DFT results

* tetragonal Al8 Cu4 Er1 (I4/mmm), dilute Sn solute: DFT-r2SCAN (remark: it replaces Al) heat of solution at saturation 1.23 eV, change of volume 8.8 Å³ per solute atom
* Y2C electride (R-3m), dilute Si solute: r2SCAN+rVV10 (remark: it replaces C) heat of solution at saturation 1.72 eV, change of volume 17.3 Å³ per solute atom
* hexagonal N6 Nb5 (P63/mcm), dilute Rh solute: DFT-r2SCAN (remark: it replaces Nb) heat of solution at saturation 1.79 eV, change of volume 1.1 Å³ per solute atom, solute moment 1.1 μB
* rock salt VN (Fm-3m), dilute substitutional O on the N site: DFT-r2SCAN heat of solution at saturation 1.17 eV, change of volume 1.7 Å³ per solute atom
* beta-brass (CuZn) (Pm-3m), dilute Ni solute: DFT-r2SCAN (remark: it replaces Cu) heat of solution at saturation 0.07 eV, change of volume -1.7 Å³ per solute atom
* orthorhombic Cr1 Ni1 P1 (Pnma), dilute Sb solute: DFT-r2SCAN (remark: it replaces P) heat of solution at saturation 1.15 eV, change of volume 13.0 Å³ per solute atom
* Ca4Ni3C5 (C2/m), dilute Cu solute: DFT-r2SCAN (remark: it replaces Ni) heat of solution at saturation 0.34 eV, change of volume 2.8 Å³ per solute atom
* orthorhombic O1 Ru1 Zr3 (Cmcm), dilute Zn solute: DFT-r2SCAN (remark: it replaces Ru) heat of solution at saturation -0.07 eV, change of volume 0.4 Å³ per solute atom
* ZrRh (Pnma), dilute Sb solute: DFT-r2SCAN (remark: it replaces Rh) heat of solution at saturation 1.40 eV, change of volume 9.7 Å³ per solute atom
* NbSiAs (P4/nmm), dilute Sb solute: DFT-r2SCAN (remark: it replaces As) heat of solution at saturation 0.27 eV, change of volume 6.3 Å³ per solute atom
* ErCd3 (Cmcm), dilute Cu solute: DFT-r2SCAN (remark: it replaces Cd) heat of solution at saturation 0.59 eV, change of volume -9.3 Å³ per solute atom
* Hf3Te2 (I4/mmm), dilute Mn solute: r2SCAN+rVV10 (remark: it replaces Hf) heat of solution at saturation 0.96 eV, change of volume -0.5 Å³ per solute atom, solute moment 4.0 μB
* L12 Mn3Ir (Pm-3m), dilute Si solute: DFT-r2SCAN (remark: it replaces Mn) heat of solution at saturation 0.51 eV, change of volume -2.8 Å³ per solute atom
* hexagonal Bi1 Cu1 Sr1 (P63/mmc), dilute Si solute: r2SCAN+rVV10 (remark: it replaces Bi) heat of solution at saturation 0.81 eV, change of volume -16.6 Å³ per solute atom
* Y8Si11 (Imm2), dilute B solute on Si's site: DFT-r2SCAN heat of solution at saturation 0.58 eV, change of volume -8.3 Å³ per solute atom
* 3R-NbSe2, dilute Ir solute: r2SCAN+rVV10 (remark: it replaces Nb) heat of solution at saturation 0.11 eV, change of volume -7.6 Å³ per solute atom
* YB12 (Fm-3m), dilute Co solute: DFT-r2SCAN (remark: it replaces Y) heat of solution at saturation 3.06 eV, change of volume -2.7 Å³ per solute atom, solute moment 1.6 μB
* tetragonal Hf2 Si1 (I4/mcm), dilute P solute: DFT-r2SCAN (remark: it replaces Si) heat of solution at saturation -0.06 eV, change of volume -3.1 Å³ per solute atom
* Fe5Si3 (P63/mcm), dilute Cu solute: DFT-r2SCAN (remark: it replaces Fe) heat of solution at saturation 0.14 eV, change of volume 0.4 Å³ per solute atom
* orthorhombic Ir1 O8 Ru3 (Immm), dilute Cu solute: DFT-r2SCAN (remark: it replaces Ir) heat of solution at saturation 0.82 eV, change of volume -1.4 Å³ per solute atom, solute moment 0.4 μB
* Ti3AlC2 (P63/mmc), dilute Si solute: DFT-r2SCAN (remark: it replaces Al) heat of solution at saturation 0.03 eV, change of volume -3.4 Å³ per solute atom
* MAX-phase Ti2AlN, dilute In solute: DFT-r2SCAN (remark: it replaces Al) heat of solution at saturation 0.10 eV, change of volume 4.3 Å³ per solute atom
* trigonal C1 V2 (P-3m1), dilute Al solute: DFT-r2SCAN (remark: it replaces V) heat of solution at saturation 1.59 eV, change of volume 1.2 Å³ per solute atom
* tetragonal Mg1 P1 Pd5 (P4/mmm), dilute Nb solute: DFT-r2SCAN (remark: it replaces Mg) heat of solution at saturation -1.03 eV, change of volume -0.7 Å³ per solute atom
* orthorhombic Eu1 Se3 Zr1 (Pnma), dilute Nb solute: DFT-r2SCAN (remark: it replaces Zr) heat of solution at saturation 0.69 eV, change of volume -5.0 Å³ per solute atom, solute moment 0.7 μB
* tetragonal O2 Ru1 (P42/mnm), dilute Ir solute: DFT-r2SCAN (remark: it replaces Ru) heat of solution at saturation 0.02 eV, change of volume 0.4 Å³ per solute atom, solute moment 0.3 μB
* γ-Mg17Al12, dilute Sc solute: DFT-r2SCAN (remark: it replaces Mg) heat of solution at saturation 0.52 eV, change of volume -3.8 Å³ per solute atom
* Heusler Co2FeGe (Fm-3m), dilute As solute: DFT-r2SCAN (remark: it replaces Ge) heat of solution at saturation 0.61 eV, change of volume 1.7 Å³ per solute atom
* hexagonal Ca1 Zn2 (P63/mmc), dilute Sn solute: DFT-r2SCAN (remark: it replaces Zn) heat of solution at saturation 0.63 eV, change of volume 10.8 Å³ per solute atom
* cubic Al1 Co2 Fe1 (Fm-3m), dilute Ti solute: DFT-r2SCAN (remark: it replaces Fe) heat of solution at saturation 0.22 eV, change of volume 3.8 Å³ per solute atom, solute moment -0.5 μB
* B2 NiAl, dilute Ta solute: DFT-r2SCAN (remark: it replaces Al) heat of solution at saturation 0.52 eV, change of volume 7.1 Å³ per solute atom
* hexagonal VSi2, dilute P solute: DFT-r2SCAN (remark: it replaces Si) heat of solution at saturation 0.34 eV, change of volume -1.2 Å³ per solute atom